Al$_{5}$C$_{3}$N (P6$_{3}$/mmc), Mg substituting for Al, 4f (1/3, 2/3, z) with z = 0.05 by r²SCAN with HSE06 band edges → (0/-) charge transition level above the VBM 0.08 eV, (0/-) charge transition level below the CBM 2.23 eV
triclinic magnesium pyroborate, Si substituting for B, on the 2i (0.2, 0.68, 0.36) site by DD-RSH-CAM → (+/-) charge transition level above the VBM 6.48 eV, (+/-) charge transition level below the CBM 3.23 eV
rutile GeO2 (P42/mnm), vacancy of Ge next to interstitial H by DFT-r2SCAN (remark: the host may rearrange around v_Ge–H_i(+1); the host may rearrange around v_Ge–H_i(0); v_Ge–H_i can rearrange into a lower defect) → (+/0) charge transition level above the VBM 0.11 eV
ordered Hg$_{0.25}$Cd$_{0.75}$Se (Pmn2$_{1}$), interstitial Cd by r²SCAN+rVV10 with HSE06 band edges (remark: further charges may be stable) → (2+/+) charge transition level above the VBM 1.10 eV, (2+/+) charge transition level below the CBM 0.03 eV, (+/0) charge transition level above the VBM 1.13 eV, (+/0) charge transition level below the CBM 0.01 eV
Zn$_{2}$OS (I$\bar{4}$2d), interstitial O by DFT-HSE06 → (+/0) charge transition level above the VBM 0.59 eV, (+/0) charge transition level below the CBM 1.97 eV
clinopyroxene MgCaGe$_{2}$O$_{6}$, N substituting for O, 8f lattice site located at 0.14, 0.03, 0.01 by DFT-HSE06 → (3+/+) charge transition level above the VBM 0.79 eV, (3+/+) charge transition level below the CBM 4.38 eV, (+/0) charge transition level above the VBM 1.90 eV, (+/0) charge transition level below the CBM 3.27 eV, (0/-) charge transition level above the VBM 2.04 eV, (0/-) charge transition level below the CBM 3.13 eV
AuLaBaTeSe$_{2}$ (Cmcm), Te vacancy by r²SCAN+rVV10 with HSE06 band edges (remark: further charges may be stable) → (2+/0) charge transition level above the VBM 0.10 eV, (2+/0) charge transition level below the CBM 1.66 eV
AgSrP (P6$_{3}$/mmc), O substituting for P by r²SCAN with HSE06 band edges → (+/0) charge transition level above the VBM 0.25 eV, (+/0) charge transition level below the CBM 0.64 eV, (0/-) charge transition level above the VBM 0.44 eV, (0/-) charge transition level below the CBM 0.45 eV
HgGa4Sb4Te (R3m), Li on Hg's site by DFT-HSE06 → (0/-) charge transition level above the VBM 0.02 eV, (0/-) charge transition level below the CBM 0.55 eV
barium zirconium borate (R$\bar{3}$), F substituting for O by DFT-HSE06 → (+/-) charge transition level above the VBM 4.88 eV, (+/-) charge transition level below the CBM 1.17 eV
orthorhombic ZnSiN2 (Pna21), Li on Zn's site by r²SCAN with HSE06 band edges (remark: further charges may be stable) → (0/-) charge transition level above the VBM 0.79 eV, (0/-) charge transition level below the CBM 4.06 eV
zirconium tetrafluoride (P2$_{1}$/c), O substituting for F, 4e (0.01, 0.04, 0.71) by DFT-HSE06 → (2+/+) charge transition level above the VBM 0.91 eV, (2+/+) charge transition level below the CBM 6.93 eV, (+/0) charge transition level above the VBM 2.04 eV, (+/0) charge transition level below the CBM 5.80 eV, (0/-) charge transition level above the VBM 3.57 eV, (0/-) charge transition level below the CBM 4.27 eV
NaCaSiO3(OH) (P21), N on O's site, site 2a at 0.29 0.69 0.29 by DD-RSH-CAM (remark: further charges may be stable) → (0/-) charge transition level above the VBM 4.15 eV, (0/-) charge transition level below the CBM 4.62 eV
HfSiO4 (I41/amd), P on Si's site next to a vacancy of Si by DFT-r2SCAN (remark: P_Si–v_Si(-3) may not be converged; P_Si–v_Si can rearrange into a lower defect) → (0/3-) charge transition level above the VBM 1.92 eV
HfCu$_{2}$Te$_{2}$S (C2/m), F substituting for S by DFT-HSE06 → (+/0) charge transition level above the VBM 0.38 eV, (+/0) charge transition level below the CBM 0.03 eV
GaIn$_{2}$Cu$_{3}$Se$_{6}$ (C2), Mg substituting for Ga by DFT-HSE06 → (0/-) charge transition level above the VBM 0.04 eV, (0/-) charge transition level below the CBM 0.91 eV